DFT results

With scalar-relativistic MP2, we obtain for an isolated pair of neutral Ca and Ag atoms (lowest electronic state found, relative to the separate atoms) (remark: not checked against measurements) an interatomic potential at 0.7 Å of 552.1 eV, an interatomic potential at 0.8 Å of 324.2 eV, an interatomic potential at 0.9 Å of 198.6 eV, an interatomic potential at 1 Å of 126.3 eV, an interatomic potential at 1.1 Å of 82.19 eV and an interatomic potential at 1.2 Å of 54.04 eV.
With scalar-relativistic ωB97M-V, we obtain for the Mn + Mn system (two neutral atoms in free space) (lowest electronic state found, relative to the separated-atom limit) (remark: not checked against measurements) an interatomic potential at 0.2 Å of 11457.3 eV, an interatomic potential at 0.25 Å of 6954.1 eV, an interatomic potential at 0.3 Å of 4450.0 eV, an interatomic potential at 0.35 Å of 3003.2 eV, an interatomic potential at 0.4 Å of 2123.4 eV and an interatomic potential at 0.45 Å of 1538.5 eV.